Calculations on the reaction O-Cu(hfac)* + H2 → O-CuH* + Hhfac (co-reactant's ligand exchange; following O-H* + Cu(hfac)2 → O-Cu(hfac)* + Hhfac; the grafted Cu is bonded to one O of the surface) on α-cristobalite SiO2(101) surface with a single-silanol density of 4.9 nm⁻² (in-plane supercell area 1.63 nm²) with HSE06-D3(BJ)//r2SCAN+rVV10 (remark: not checked against measurements) yield a precursor-state adsorption energy before reaction (negative = bound) of -0.20 eV, a ΔE_rxn from the separated reactants to the separated products of 1.36 eV, a reaction energy to the adsorbed product state, referenced to the separated reactants, before desorption of 0.86 eV and a desorption energy E_des (gaseous product) of 0.51 eV.